Calculated properties

1. the reaction CH3CCHC(CH3)O* → CH3CCHC(CH2)O* + H* on Co/Si-terminated CoSi(100): harmonic transition-state theory on rev-vdW-DF2 (remark: this method missed its lab check on barriers) log10 of the forward rate constant in s⁻¹ (200 °C) 8.4, log10 of the forward rate constant in s⁻¹ (300 °C) 9.3, log10 of the forward rate constant in s⁻¹ (400 °C) 9.8, log10 of the backward rate constant in s⁻¹ (300 °C, per site at unit coverages) 10.2
2. decomposition step of surface-bound cyclic CH2CH2CH2CH2CH2 to cyclic CH2CH2CH2CH2CH plus adsorbed H on Al/Co-terminated CoAl(110): rev-vdW-DF2 (remark: not checked against measurements) reaction energy (each species adsorbed separately) -0.11 eV